A two-dimensional crystal of Hf2S2SeTe (+1.5% in-plane biaxial strain) was studied in HSE06@PBE, where its theoretical energy band gap equals 1.62 eV.
Within GW (G0W0@PBE), BiH6KMg [P3m1] is found to have a theoretical energy band gap of 4.13 eV.
Within r²SCAN, GeHfO7Y2 [Cm] is found to have a theoretical energy band gap of 2.85 eV.
Bi2O2Se [I4/mmm] (-0.8% biaxial strain in the (110) plane) was studied in GGA-PBEsol, where its theoretical energy band gap equals 0.43 eV.
Al2As3Ga [P3m1] (in the unit cell of GaAl2P3) was studied in r²SCAN+D3(BJ), where its theoretical energy band gap equals 1.51 eV.
Within GGA-PBEsol, NaSn3 [Pm-3m] (+2.4% [001] uniaxial strain) is found to have a theoretical energy band gap of 0.00 eV.
Br6K5Rb [C2/m] was studied in GGA-PBE, where its theoretical energy band gap equals 4.48 eV.
GeIn2O4Pb [P-3m1] (at p = 4 GPa) was studied in r²SCAN+rVV10, where its theoretical energy band gap equals 0.00 eV.
Within LAK, CFeO2Sr [P4/mmm] is found to have a theoretical energy band gap of 0.00 eV.
Within revTPSS, CdPb [P-6m2] is found to have a theoretical energy band gap of 0.00 eV.
Within GGA-PBEsol, SnGe3Te4 [C2/m] (remark: doubtful: the gap is so narrow that the bands may be crossed or inverted) is found to have a theoretical energy band gap of 0.12 eV.
Within GGA-PBE, BaClF [F-43m] (in the unit cell of SrFCl) is found to have a theoretical energy band gap of 6.47 eV.